According to binary-encounter-Bethe (BEB) theory on Hartree-Fock orbitals with an ωB97M-V threshold, gaseous GeH2I2 (name: diiodogermane) (remark: not checked against measurements) has an electron-impact ionization rate coefficient (Maxwellian electrons, kT = 2 eV) of 6.9e-16 m³/s, an electron-impact ionization rate coefficient (Maxwellian electrons, kT = 3 eV) of 5.1e-15 m³/s, an electron-impact ionization rate coefficient (Maxwellian electrons, kT = 5 eV) of 2.9e-14 m³/s and an electron-impact ionization rate coefficient (Maxwellian electrons, kT = 10 eV) of 1.3e-13 m³/s.

At the binary-encounter-Bethe (BEB) theory on Hartree-Fock orbitals with an ωB97M-V threshold level, gaseous CH2Ph (name: benzyl radical) (remark: not checked against measurements) shows an electron-impact ionization rate coefficient (Maxwellian electrons, kT = 2 eV) of 6.4e-16 m³/s, an electron-impact ionization rate coefficient (Maxwellian electrons, kT = 3 eV) of 3.9e-15 m³/s, an electron-impact ionization rate coefficient (Maxwellian electrons, kT = 5 eV) of 2.1e-14 m³/s and an electron-impact ionization rate coefficient (Maxwellian electrons, kT = 10 eV) of 1e-13 m³/s.

At the binary-encounter-Bethe (BEB) theory on Hartree-Fock orbitals with an ωB97M-V threshold level, gaseous As(CF3)2 (name: bis(trifluoromethyl)arsenic) (remark: not checked against measurements) shows an electron-impact ionization rate coefficient (Maxwellian electrons, kT = 2 eV) of 1e-16 m³/s, an electron-impact ionization rate coefficient (Maxwellian electrons, kT = 3 eV) of 9.3e-16 m³/s, an electron-impact ionization rate coefficient (Maxwellian electrons, kT = 5 eV) of 7.2e-15 m³/s and an electron-impact ionization rate coefficient (Maxwellian electrons, kT = 10 eV) of 4.8e-14 m³/s.

According to binary-encounter-Bethe (BEB) theory on Hartree-Fock orbitals with an ωB97M-V threshold, gaseous Y(OH)2 (name: dihydroxoyttrium) (remark: not checked against measurements; Hartree-Fock's electronic state may differ from DFT's) has an electron-impact ionization rate coefficient (Maxwellian electrons, kT = 2 eV) of 2.5e-15 m³/s, an electron-impact ionization rate coefficient (Maxwellian electrons, kT = 3 eV) of 8.6e-15 m³/s, an electron-impact ionization rate coefficient (Maxwellian electrons, kT = 5 eV) of 2.8e-14 m³/s and an electron-impact ionization rate coefficient (Maxwellian electrons, kT = 10 eV) of 8.6e-14 m³/s.

According to binary-encounter-Bethe (BEB) theory on Hartree-Fock orbitals with an ωB97M-V threshold, gaseous SiMe3(acac) (name: (acetylacetonato)trimethylsilane) (remark: not checked against measurements) has an electron-impact ionization rate coefficient (Maxwellian electrons, kT = 2 eV) of 4.3e-16 m³/s, an electron-impact ionization rate coefficient (Maxwellian electrons, kT = 3 eV) of 3.6e-15 m³/s, an electron-impact ionization rate coefficient (Maxwellian electrons, kT = 5 eV) of 2.6e-14 m³/s and an electron-impact ionization rate coefficient (Maxwellian electrons, kT = 10 eV) of 1.5e-13 m³/s.

According to binary-encounter-Bethe (BEB) theory on Hartree-Fock orbitals with an ωB97M-V threshold, gaseous GaMe2 (name: dimethylgallium) (remark: not checked against measurements) has an electron-impact ionization rate coefficient (Maxwellian electrons, kT = 2 eV) of 6.7e-16 m³/s, an electron-impact ionization rate coefficient (Maxwellian electrons, kT = 3 eV) of 3.5e-15 m³/s, an electron-impact ionization rate coefficient (Maxwellian electrons, kT = 5 eV) of 1.7e-14 m³/s and an electron-impact ionization rate coefficient (Maxwellian electrons, kT = 10 eV) of 7.4e-14 m³/s.

At the binary-encounter-Bethe (BEB) theory on Hartree-Fock orbitals with an ωB97M-V threshold level, gaseous SeF5 (name: selenium pentafluoride) (remark: not checked against measurements) shows an electron-impact ionization rate coefficient (Maxwellian electrons, kT = 2 eV) of 1.1e-17 m³/s, an electron-impact ionization rate coefficient (Maxwellian electrons, kT = 3 eV) of 1.8e-16 m³/s, an electron-impact ionization rate coefficient (Maxwellian electrons, kT = 5 eV) of 2.3e-15 m³/s and an electron-impact ionization rate coefficient (Maxwellian electrons, kT = 10 eV) of 2.3e-14 m³/s.

According to binary-encounter-Bethe (BEB) theory on Hartree-Fock orbitals with an ωB97M-V threshold, gaseous borazine (remark: not checked against measurements) has an electron-impact ionization rate coefficient (Maxwellian electrons, kT = 2 eV) of 2.2e-16 m³/s, an electron-impact ionization rate coefficient (Maxwellian electrons, kT = 3 eV) of 2e-15 m³/s, an electron-impact ionization rate coefficient (Maxwellian electrons, kT = 5 eV) of 1.4e-14 m³/s and an electron-impact ionization rate coefficient (Maxwellian electrons, kT = 10 eV) of 7.7e-14 m³/s.

At the binary-encounter-Bethe (BEB) theory on Hartree-Fock orbitals with an ωB97M-V threshold level, gaseous Ti(SH)2 (name: bis(sulfanyl)titanium) (remark: not checked against measurements; Hartree-Fock's electronic state may differ from DFT's) shows an electron-impact ionization rate coefficient (Maxwellian electrons, kT = 2 eV) of 6.7e-16 m³/s, an electron-impact ionization rate coefficient (Maxwellian electrons, kT = 3 eV) of 4.5e-15 m³/s, an electron-impact ionization rate coefficient (Maxwellian electrons, kT = 5 eV) of 2.4e-14 m³/s and an electron-impact ionization rate coefficient (Maxwellian electrons, kT = 10 eV) of 1.1e-13 m³/s.

According to binary-encounter-Bethe (BEB) theory on Hartree-Fock orbitals with an ωB97M-V threshold, gaseous SiH3(StBu) (name: (tert-butanethiolato)silane) (remark: not checked against measurements) has an electron-impact ionization rate coefficient (Maxwellian electrons, kT = 2 eV) of 4.8e-16 m³/s, an electron-impact ionization rate coefficient (Maxwellian electrons, kT = 3 eV) of 3.7e-15 m³/s, an electron-impact ionization rate coefficient (Maxwellian electrons, kT = 5 eV) of 2.4e-14 m³/s and an electron-impact ionization rate coefficient (Maxwellian electrons, kT = 10 eV) of 1.3e-13 m³/s.

According to binary-encounter-Bethe (BEB) theory on Hartree-Fock orbitals with an ωB97M-V threshold, gaseous Rh(C2H4)2 (name: bis(ethylene)rhodium) (remark: not checked against measurements; Hartree-Fock's electronic state may differ from DFT's) has an electron-impact ionization rate coefficient (Maxwellian electrons, kT = 2 eV) of 9e-16 m³/s, an electron-impact ionization rate coefficient (Maxwellian electrons, kT = 3 eV) of 5.5e-15 m³/s, an electron-impact ionization rate coefficient (Maxwellian electrons, kT = 5 eV) of 2.9e-14 m³/s and an electron-impact ionization rate coefficient (Maxwellian electrons, kT = 10 eV) of 1.3e-13 m³/s.

At the binary-encounter-Bethe (BEB) theory on Hartree-Fock orbitals with an ωB97M-V threshold level, gaseous SiF2(NEt2) (name: (diethylamido)difluorosilicon) (remark: not checked against measurements) shows an electron-impact ionization rate coefficient (Maxwellian electrons, kT = 2 eV) of 3.3e-16 m³/s, an electron-impact ionization rate coefficient (Maxwellian electrons, kT = 3 eV) of 2.4e-15 m³/s, an electron-impact ionization rate coefficient (Maxwellian electrons, kT = 5 eV) of 1.6e-14 m³/s and an electron-impact ionization rate coefficient (Maxwellian electrons, kT = 10 eV) of 9.5e-14 m³/s.

At the binary-encounter-Bethe (BEB) theory on Hartree-Fock orbitals with an ωB97M-V threshold level, gaseous Mg(NCO)2 (name: bis(isocyanato)magnesium) (remark: not checked against measurements) shows an electron-impact ionization rate coefficient (Maxwellian electrons, kT = 2 eV) of 2.2e-16 m³/s, an electron-impact ionization rate coefficient (Maxwellian electrons, kT = 3 eV) of 1.9e-15 m³/s, an electron-impact ionization rate coefficient (Maxwellian electrons, kT = 5 eV) of 1.2e-14 m³/s and an electron-impact ionization rate coefficient (Maxwellian electrons, kT = 10 eV) of 6.7e-14 m³/s.

According to binary-encounter-Bethe (BEB) theory on Hartree-Fock orbitals with an ωB97M-V threshold, gaseous POI (name: iodooxophosphorus) (remark: not checked against measurements) has an electron-impact ionization rate coefficient (Maxwellian electrons, kT = 2 eV) of 3.4e-16 m³/s, an electron-impact ionization rate coefficient (Maxwellian electrons, kT = 3 eV) of 2.6e-15 m³/s, an electron-impact ionization rate coefficient (Maxwellian electrons, kT = 5 eV) of 1.6e-14 m³/s and an electron-impact ionization rate coefficient (Maxwellian electrons, kT = 10 eV) of 7.3e-14 m³/s.

According to binary-encounter-Bethe (BEB) theory on Hartree-Fock orbitals with an ωB97M-V threshold, gaseous LiCl (name: lithium chloride) (remark: not checked against measurements) has an electron-impact ionization rate coefficient (Maxwellian electrons, kT = 2 eV) of 3.5e-16 m³/s, an electron-impact ionization rate coefficient (Maxwellian electrons, kT = 3 eV) of 2.5e-15 m³/s, an electron-impact ionization rate coefficient (Maxwellian electrons, kT = 5 eV) of 1.4e-14 m³/s and an electron-impact ionization rate coefficient (Maxwellian electrons, kT = 10 eV) of 5.7e-14 m³/s.

According to binary-encounter-Bethe (BEB) theory on Hartree-Fock orbitals with an ωB97M-V threshold, gaseous VOBr2 (name: dibromooxovanadium) (remark: not checked against measurements; its ionization threshold is unsure; Hartree-Fock's electronic state may differ from DFT's) has an electron-impact ionization rate coefficient (Maxwellian electrons, kT = 2 eV) of 2.6e-16 m³/s, an electron-impact ionization rate coefficient (Maxwellian electrons, kT = 3 eV) of 2.4e-15 m³/s, an electron-impact ionization rate coefficient (Maxwellian electrons, kT = 5 eV) of 1.7e-14 m³/s and an electron-impact ionization rate coefficient (Maxwellian electrons, kT = 10 eV) of 8.5e-14 m³/s.

According to binary-encounter-Bethe (BEB) theory on Hartree-Fock orbitals with an ωB97M-V threshold, gaseous Ru(CNMe) (name: (methyl isocyanide)ruthenium) (remark: not checked against measurements; Hartree-Fock's electronic state may differ from DFT's) has an electron-impact ionization rate coefficient (Maxwellian electrons, kT = 2 eV) of 1.7e-15 m³/s, an electron-impact ionization rate coefficient (Maxwellian electrons, kT = 3 eV) of 8.1e-15 m³/s, an electron-impact ionization rate coefficient (Maxwellian electrons, kT = 5 eV) of 3.4e-14 m³/s and an electron-impact ionization rate coefficient (Maxwellian electrons, kT = 10 eV) of 1.3e-13 m³/s.

At the binary-encounter-Bethe (BEB) theory on Hartree-Fock orbitals with an ωB97M-V threshold level, gaseous Ta(O)H (name: hydridooxotantalum) (remark: not checked against measurements; Hartree-Fock's electronic state may differ from DFT's; a ground state's spin is unsure) shows an electron-impact ionization rate coefficient (Maxwellian electrons, kT = 2 eV) of 4.5e-16 m³/s, an electron-impact ionization rate coefficient (Maxwellian electrons, kT = 3 eV) of 2.7e-15 m³/s, an electron-impact ionization rate coefficient (Maxwellian electrons, kT = 5 eV) of 1.4e-14 m³/s and an electron-impact ionization rate coefficient (Maxwellian electrons, kT = 10 eV) of 5.8e-14 m³/s.

According to binary-encounter-Bethe (BEB) theory on Hartree-Fock orbitals with an ωB97M-V threshold, gaseous TeO (name: tellurium monoxide) (remark: not checked against measurements) has an electron-impact ionization rate coefficient (Maxwellian electrons, kT = 2 eV) of 2.9e-16 m³/s, an electron-impact ionization rate coefficient (Maxwellian electrons, kT = 3 eV) of 2e-15 m³/s, an electron-impact ionization rate coefficient (Maxwellian electrons, kT = 5 eV) of 1.1e-14 m³/s and an electron-impact ionization rate coefficient (Maxwellian electrons, kT = 10 eV) of 4.9e-14 m³/s.

According to binary-encounter-Bethe (BEB) theory on Hartree-Fock orbitals with an ωB97M-V threshold, gaseous Mo(CO)5(PH3) (name: pentacarbonyl(phosphine)molybdenum) (remark: not checked against measurements; Hartree-Fock's electronic state may differ from DFT's) has an electron-impact ionization rate coefficient (Maxwellian electrons, kT = 2 eV) of 1.3e-15 m³/s, an electron-impact ionization rate coefficient (Maxwellian electrons, kT = 3 eV) of 6.8e-15 m³/s, an electron-impact ionization rate coefficient (Maxwellian electrons, kT = 5 eV) of 3.3e-14 m³/s and an electron-impact ionization rate coefficient (Maxwellian electrons, kT = 10 eV) of 1.5e-13 m³/s.

According to binary-encounter-Bethe (BEB) theory on Hartree-Fock orbitals with an ωB97M-V threshold, gaseous HfCl2(NMe2) (name: dichloro(dimethylamido)hafnium) (remark: not checked against measurements; Hartree-Fock's electronic state may differ from DFT's) has an electron-impact ionization rate coefficient (Maxwellian electrons, kT = 2 eV) of 7.7e-16 m³/s, an electron-impact ionization rate coefficient (Maxwellian electrons, kT = 3 eV) of 4.7e-15 m³/s, an electron-impact ionization rate coefficient (Maxwellian electrons, kT = 5 eV) of 2.6e-14 m³/s and an electron-impact ionization rate coefficient (Maxwellian electrons, kT = 10 eV) of 1.3e-13 m³/s.

At the binary-encounter-Bethe (BEB) theory on Hartree-Fock orbitals with an ωB97M-V threshold level, gaseous ZnEt2(OMe2) (name: (dimethyl ether)diethylzinc) (remark: not checked against measurements) shows an electron-impact ionization rate coefficient (Maxwellian electrons, kT = 2 eV) of 6.2e-16 m³/s, an electron-impact ionization rate coefficient (Maxwellian electrons, kT = 3 eV) of 4.4e-15 m³/s, an electron-impact ionization rate coefficient (Maxwellian electrons, kT = 5 eV) of 2.7e-14 m³/s and an electron-impact ionization rate coefficient (Maxwellian electrons, kT = 10 eV) of 1.4e-13 m³/s.

According to binary-encounter-Bethe (BEB) theory on Hartree-Fock orbitals with an ωB97M-V threshold, gaseous Fe(CO)3(NH3) (name: amminetricarbonyliron) (remark: not checked against measurements; Hartree-Fock's electronic state may differ from DFT's) has an electron-impact ionization rate coefficient (Maxwellian electrons, kT = 2 eV) of 8.6e-16 m³/s, an electron-impact ionization rate coefficient (Maxwellian electrons, kT = 3 eV) of 4.1e-15 m³/s, an electron-impact ionization rate coefficient (Maxwellian electrons, kT = 5 eV) of 1.9e-14 m³/s and an electron-impact ionization rate coefficient (Maxwellian electrons, kT = 10 eV) of 8.6e-14 m³/s.

According to binary-encounter-Bethe (BEB) theory on Hartree-Fock orbitals with an ωB97M-V threshold, gaseous SiH3Ph (name: phenylsilane) (remark: not checked against measurements) has an electron-impact ionization rate coefficient (Maxwellian electrons, kT = 2 eV) of 5.2e-16 m³/s, an electron-impact ionization rate coefficient (Maxwellian electrons, kT = 3 eV) of 3.8e-15 m³/s, an electron-impact ionization rate coefficient (Maxwellian electrons, kT = 5 eV) of 2.3e-14 m³/s and an electron-impact ionization rate coefficient (Maxwellian electrons, kT = 10 eV) of 1.2e-13 m³/s.

According to binary-encounter-Bethe (BEB) theory on Hartree-Fock orbitals with an ωB97M-V threshold, gaseous PHCl2 (name: dichlorophosphine) (remark: not checked against measurements) has an electron-impact ionization rate coefficient (Maxwellian electrons, kT = 2 eV) of 2e-16 m³/s, an electron-impact ionization rate coefficient (Maxwellian electrons, kT = 3 eV) of 1.8e-15 m³/s, an electron-impact ionization rate coefficient (Maxwellian electrons, kT = 5 eV) of 1.3e-14 m³/s and an electron-impact ionization rate coefficient (Maxwellian electrons, kT = 10 eV) of 6.8e-14 m³/s.

According to binary-encounter-Bethe (BEB) theory on Hartree-Fock orbitals with an ωB97M-V threshold, gaseous TiCpMe3 (name: (cyclopentadienyl)trimethyltitanium) (remark: not checked against measurements; Hartree-Fock's electronic state may differ from DFT's) has an electron-impact ionization rate coefficient (Maxwellian electrons, kT = 2 eV) of 7.1e-16 m³/s, an electron-impact ionization rate coefficient (Maxwellian electrons, kT = 3 eV) of 5.3e-15 m³/s, an electron-impact ionization rate coefficient (Maxwellian electrons, kT = 5 eV) of 3.2e-14 m³/s and an electron-impact ionization rate coefficient (Maxwellian electrons, kT = 10 eV) of 1.6e-13 m³/s.

According to binary-encounter-Bethe (BEB) theory on Hartree-Fock orbitals with an ωB97M-V threshold, gaseous MgCl(OEt) (name: chloro(ethoxo)magnesium) (remark: not checked against measurements) has an electron-impact ionization rate coefficient (Maxwellian electrons, kT = 2 eV) of 3.2e-16 m³/s, an electron-impact ionization rate coefficient (Maxwellian electrons, kT = 3 eV) of 2.7e-15 m³/s, an electron-impact ionization rate coefficient (Maxwellian electrons, kT = 5 eV) of 1.8e-14 m³/s and an electron-impact ionization rate coefficient (Maxwellian electrons, kT = 10 eV) of 9.1e-14 m³/s.

At the binary-encounter-Bethe (BEB) theory on Hartree-Fock orbitals with an ωB97M-V threshold level, gaseous VH2 (name: vanadium dihydride) (remark: not checked against measurements; its ionization threshold is unsure; Hartree-Fock's electronic state may differ from DFT's) shows an electron-impact ionization rate coefficient (Maxwellian electrons, kT = 2 eV) of 5.8e-16 m³/s, an electron-impact ionization rate coefficient (Maxwellian electrons, kT = 3 eV) of 3.3e-15 m³/s, an electron-impact ionization rate coefficient (Maxwellian electrons, kT = 5 eV) of 1.5e-14 m³/s and an electron-impact ionization rate coefficient (Maxwellian electrons, kT = 10 eV) of 5.8e-14 m³/s.

At the binary-encounter-Bethe (BEB) theory on Hartree-Fock orbitals with an ωB97M-V threshold level, gaseous TeO2F (name: fluorodioxotellurium) (remark: not checked against measurements) shows an electron-impact ionization rate coefficient (Maxwellian electrons, kT = 2 eV) of 5.3e-17 m³/s, an electron-impact ionization rate coefficient (Maxwellian electrons, kT = 3 eV) of 6.1e-16 m³/s, an electron-impact ionization rate coefficient (Maxwellian electrons, kT = 5 eV) of 5.3e-15 m³/s and an electron-impact ionization rate coefficient (Maxwellian electrons, kT = 10 eV) of 3.5e-14 m³/s.

At the binary-encounter-Bethe (BEB) theory on Hartree-Fock orbitals with an ωB97M-V threshold level, gaseous NbFCl2 (name: dichlorofluoroniobium) (remark: not checked against measurements; Hartree-Fock's electronic state may differ from DFT's) shows an electron-impact ionization rate coefficient (Maxwellian electrons, kT = 2 eV) of 2.5e-16 m³/s, an electron-impact ionization rate coefficient (Maxwellian electrons, kT = 3 eV) of 2e-15 m³/s, an electron-impact ionization rate coefficient (Maxwellian electrons, kT = 5 eV) of 1.4e-14 m³/s and an electron-impact ionization rate coefficient (Maxwellian electrons, kT = 10 eV) of 7.4e-14 m³/s.

At the binary-encounter-Bethe (BEB) theory on Hartree-Fock orbitals with an ωB97M-V threshold level, gaseous SnMe3F (name: fluorotrimethyltin) (remark: not checked against measurements) shows an electron-impact ionization rate coefficient (Maxwellian electrons, kT = 2 eV) of 2.6e-16 m³/s, an electron-impact ionization rate coefficient (Maxwellian electrons, kT = 3 eV) of 2.2e-15 m³/s, an electron-impact ionization rate coefficient (Maxwellian electrons, kT = 5 eV) of 1.5e-14 m³/s and an electron-impact ionization rate coefficient (Maxwellian electrons, kT = 10 eV) of 8.5e-14 m³/s.

According to binary-encounter-Bethe (BEB) theory on Hartree-Fock orbitals with an ωB97M-V threshold, gaseous AsH2(vinyl) (name: vinylarsine) (remark: not checked against measurements) has an electron-impact ionization rate coefficient (Maxwellian electrons, kT = 2 eV) of 3.4e-16 m³/s, an electron-impact ionization rate coefficient (Maxwellian electrons, kT = 3 eV) of 2.6e-15 m³/s, an electron-impact ionization rate coefficient (Maxwellian electrons, kT = 5 eV) of 1.5e-14 m³/s and an electron-impact ionization rate coefficient (Maxwellian electrons, kT = 10 eV) of 7.4e-14 m³/s.